Calculated properties

## rhombohedral Na₂TiTeO₆ (#148), neutral Ti-on-Te antisite (Ti_Te), 40 atoms per supercell
DD-RSH-CAM results
calculated largest gap near EF: 2.450 eV
calculated highest occupied to lowest unoccupied eigenvalue gap: 1.548 eV
maximum local spin moment: 0.303 Bohr magnetons

## tetragonal AgGaTe₂ (#122), P replacing Ga (P_Ga), 1/8 substitution
HSE results
calculated largest gap near EF: 0.925 eV
calculated highest occupied to lowest unoccupied eigenvalue gap: 0.925 eV
measured: undoped AgGaTe2 (chalcopyrite, I-42d): band gap = 1.32 eV (300 K)

## orthorhombic Ga₂AlP₂As (#25), neutral O at an interstitial site (Oᵢ), 24 atoms per supercell
rMS-RPBEl results
calculated largest gap near EF: 1.342 eV
calculated highest occupied to lowest unoccupied eigenvalue gap: 1.342 eV

## InGaAlN3 (P63mc), neutral N vacancy (next to 1 Ga and 3 In), 48-atom cell
HSE12 results
calculated largest gap near EF: 2.019 eV
calculated highest occupied to lowest unoccupied eigenvalue gap: 0.000 eV
total spin moment ms of the cell: 1 Bohr magnetons
maximum local spin moment: 0.044 Bohr magnetons